When Au3BiSe4 (#12) is calculated with PET-OMAD-S (machine-learned potential) (remark: without LO-TO splitting), the highest zone-center phonon frequency is 213 cm-1. When ordered TlCd0.5Zn0.5F3 (#225) is calculated with PET-MAD-S 1.6 (machine-learned potential) (remark: without LO-TO splitting), the highest zone-center phonon frequency is 500 cm-1. When InAlO3 (#161) ((0001) plane strained biaxially by -1.5%, remaining dimensions unchanged) is calculated with PBEsol (remark: without LO-TO splitting), the highest zone-center phonon frequency is 707 cm-1. We ran LDA on ordered Si0.25Ge0.75 (#115) (remark: without LO-TO splitting) and found that its highest zone-center phonon frequency is 400 cm-1. When Fe5Al4Ge (#123) is calculated with MACE-MPA-0 (machine-learned potential) (remark: without LO-TO splitting), the highest zone-center phonon frequency is 300 cm-1. When C12H12S4 (#14) (under 2 GPa pressure) is calculated with SevenNet-0+D3(BJ) (machine-learned potential) (remark: without LO-TO splitting), the highest zone-center phonon frequency is 3001 cm-1. When Hf3SnS7Se (#156) is calculated with PET-OMat-S+D3(BJ) (machine-learned potential) (remark: without LO-TO splitting), the highest zone-center phonon frequency is 358 cm-1. We ran PBEsol on Li2LaYS4 (#119) (remark: without LO-TO splitting) and found that its highest zone-center phonon frequency is 297 cm-1. We ran PBEsol on P4Te3 (#166) (remark: doubtful: it relaxed to a cell whose proportions differ from the given one's by over 8%; without LO-TO splitting) and found that its highest zone-center phonon frequency is 313 cm-1. When Mn2SnSe4 (#121) is calculated with PET-OMat-S (machine-learned potential) (remark: doubtful: it relaxed to a cell whose proportions differ from the given one's by over 8%; without LO-TO splitting), the highest zone-center phonon frequency is 214 cm-1. We ran r²SCAN+rVV10 on Mo2Pt2Se5Te3 (P3m1) (remark: without LO-TO splitting) and found that its highest zone-center phonon frequency is 260 cm-1. We ran CAM-B3LYP on α-NbO2 (I41/a) (at 6 GPa) (remark: without LO-TO splitting) and found that its highest zone-center phonon frequency is 898 cm-1.